DFT results

Task: estimate the ωB97M-V/SMD//B3LYP-D4 result for the reaction in which ClO⁻ in water oxidizes the silicon–silicon bond of the Si model cluster Si(SiH$_{3}$)$_{2}$F-SiH$_{3}$ (3 extra explicit H2O, [etchant] = 1 M, multistep oxidation pathway) (remark: this method missed its lab check).
Answer: electronic energy of the reactant complex relative to the separated reactants -41.9 kJ/mol, electronic energy of the intermediate relative to the separated reactants (adduct) -72.1 kJ/mol, electronic energy of the second transition state relative to the separated reactants (Si-O forms, Si-Si breaks and O-Cl breaks) -39.3 kJ/mol and electronic energy of the product complex relative to the separated reactants -565.7 kJ/mol

Task: estimate the ωB97M-V/SMD//B3LYP-D4 result for the aqueous cleavage of the Si-N bond of Si(SiH3)2(NH2)-NHSiH3 (a cluster model of silicon-rich nitride) by H3PO4 (3 further explicit waters, etchant at 1 mol/L, associative path) (remark: this method missed its lab check).
Answer: electronic energy of the reactant complex relative to the separated reactants -71.2 kJ/mol, electronic energy of the first intermediate relative to the separated reactants (adduct) -99.0 kJ/mol, electronic energy of the second transition state relative to the separated reactants (H transfer) -71.2 kJ/mol, electronic energy of the second intermediate relative to the separated reactants (adduct) -111.4 kJ/mol and electronic energy of the product complex relative to the separated reactants -96.9 kJ/mol

Task: estimate the ωB97M-V/SMD//B3LYP-D4 result for the hydrolytic scission of the Si–O linkage of Si(NH$_{2}$)$_{3}$-OSiH$_{3}$, a molecular model of silicon oxynitride, facilitated by NH$_{3}$ in aqueous medium (3 additional explicit H₂O, etchant at 1 mol L⁻¹, associative reaction path) (remark: this method missed its lab check).
Answer: electronic energy of the reactant complex relative to the separated reactants -43.2 kJ/mol, electronic energy of the first transition state relative to the separated reactants (Si-O forms and H transfer) -16.2 kJ/mol, electronic energy of the first intermediate relative to the separated reactants (adduct) -30.8 kJ/mol, electronic energy of the second transition state relative to the separated reactants (H transfer) -19.4 kJ/mol, electronic energy of the second intermediate relative to the separated reactants (adduct) -81.0 kJ/mol and electronic energy of the third transition state relative to the separated reactants (Si-O breaks) -8.6 kJ/mol

Task: estimate the ωB97M-V/SMD//B3LYP-D4 result for aqueous-phase oxidation of the Si-Si bond of SiH(OSiH$_{3}$)$_{2}$-SiH$_{3}$ (Si native-oxide cluster model) by H$_{2}$O$_{2}$ + NH$_{3}$ (nonconcerted oxidation, 3 additional explicit H₂O, 1 M preformed etchant complex) (remark: this method missed its lab check).
Answer: electronic energy of the reactant complex relative to the separated reactants -30.7 kJ/mol, electronic energy of the intermediate relative to the separated reactants (adduct) -56.0 kJ/mol, electronic energy of the second transition state relative to the separated reactants (Si-O forms, Si-Si breaks, O-O breaks and H transfer) -19.8 kJ/mol and electronic energy of the product complex relative to the separated reactants -598.4 kJ/mol

Task: estimate the ωB97M-V/SMD//B3LYP-D4 result for aqueous-phase oxidation of the Ge-Ge bond of Ge(GeH$_{3}$)$_{2}$(OH)-GeH$_{3}$ (Ge cluster model) by H$_{2}$O$_{2}$ + NH$_{3}$ (nonconcerted oxidation, 3 additional explicit H₂O, 1 M preformed etchant complex) (remark: this method missed its lab check).
Answer: electronic energy of the reactant complex relative to the separated reactants -42.8 kJ/mol, electronic energy of the first transition state relative to the separated reactants (Ge-O forms and H transfer) -17.7 kJ/mol, electronic energy of the intermediate relative to the separated reactants (adduct) -17.7 kJ/mol, electronic energy of the second transition state relative to the separated reactants (Ge-O forms, Ge-Ge breaks, O-O breaks and H transfer) 45.4 kJ/mol and electronic energy of the product complex relative to the separated reactants -409.7 kJ/mol